When a single W adatom on Pt(111) is calculated with r²SCAN+rVV10 (remark: the program warned about an electronic state), the shortest adatom–Pt bond length at the saddle point of the hop with the lowest activation energy is 2.31 angstrom, the h_TS of the easiest hop (zero at the clean surface's outermost atom) is 1.55 angstrom, the Bader charge at the saddle point for the most favorable hop is 1.11 e and the magnitude of the adatom's Hirshfeld magnetic moment (spin only) at the easiest hop's transition state is 0.56 μ_B.